Simulation summary

When La1 Mo1 O3 in Pnma, No. 62 (temperature: 300) is calculated with Boltzmann equation in r2SCAN+U (remark: without scattering by spins), the mean lattice thermal conductivity in r2SCAN+U at 300 K is 5.20 W/(m K), the lattice thermal conductivity in its worst direction at 300 K by the Boltzmann equation in r2SCAN+U is 5.02 W/(m K) and the ratio of the best direction's lattice thermal conductivity to the worst's at 300 K by the Boltzmann equation in r2SCAN+U is 1.07. When Cu1 Gd3 O6 in P-1, No. 2 (temperature: 300) is calculated with Boltzmann equation in r2SCAN+U (remark: without scattering by spins), the mean lattice thermal conductivity in r2SCAN+U at 300 K is 3.53 W/(m K), the lattice thermal conductivity in its worst direction at 300 K by the Boltzmann equation in r2SCAN+U is 2.96 W/(m K) and the ratio of the best direction's lattice thermal conductivity to the worst's at 300 K by the Boltzmann equation in r2SCAN+U is 1.36.